Within WC, Eu2Pd2Al (Fdd2) is found to have an electronic density of states near the Fermi level (within about 0.2 eV) of 1.593 states/eV per atom, a DOS spin polarization near E_F of 66.61 % and a maximum local spin moment of 6.693 μ_B.
Within HSE06 hybrid DFT, FeSi2 (iron disilicide) (Fm-3m) (under biaxial strain of +1.5% in the (111) plane) is found to have an electronic density of states near the Fermi level (within about 0.2 eV) of 0.564 states/eV per atom and a mean magnitude of the group velocity on the Fermi surface of 6.907 10⁵ m/s.
Within DFT (PBEsol), WInO4 (Cmmm) (+2% strain along [010], no Poisson relaxation) is found to have an electronic density of states near the Fermi level (within about 0.2 eV) of 0.230 states/eV per atom, a strain-induced change in total energy of 4.191 meV per atom and an applied uniaxial stress (σ > 0 for tension) of 5.751 GPa.
Lu3Co2Zn (P4/mmm) (at the lattice parameters of Y3Co2Zn) was studied in GAM, where its electronic density of states near the Fermi level (within about 0.2 eV) equals 0.935 states/eV per atom, its DOS spin polarization near E_F equals -24.15 % and its maximum local spin moment equals 1.175 μ_B.